Calculated properties

r2SCAN predicts that BiMn4O3(SeO3)3 (P1) has a net moment of 0.45 μB/atom. r2SCAN predicts that barium palladium titanium oxide (Ba2PdTiO5) (Pmm2) has a net moment of 0.00 μB/atom. r2SCAN gives sodium beryllium bromide (NaBeBr3) (C2) a net moment of 0.00 μB/atom. r2SCAN gives magnesium iron rhodium boride (Mg2FeRh5B2) (P4/mbm) (remark: the magnetic order is undecided) a net moment of 0.00 μB/atom. r2SCAN+U predicts that strontium cobalt chromium oxide (Sr2CoCrO5) (Pmc21) has a net moment of 0.00 μB/atom. r2SCAN+rVV10 predicts that CsNa2BP2 (R-3m) has a net moment of 0.00 μB/atom. r2SCAN+U predicts that sodium manganese oxide (NaMn2O4) (C2/m) (remark: the magnetic order is undecided) has a net moment of 1.00 μB/atom. r2SCAN gives AgSeO4 (C2/c) a net moment of 0.00 μB/atom. r2SCAN+U gives Co3AsO6 (R3) a net moment of 0.00 μB/atom. r2SCAN predicts that La2GeTe (P63/mmc) has a net moment of 0.00 μB/atom. r2SCAN gives strontium hafnium rhenium oxide (Sr2HfReO6) (Pmc21) a net moment of 0.00 μB/atom. r2SCAN+rVV10 gives Rb2AgVCl6 (C2/m) (remark: the magnetic order is undecided) a net moment of 0.20 μB/atom.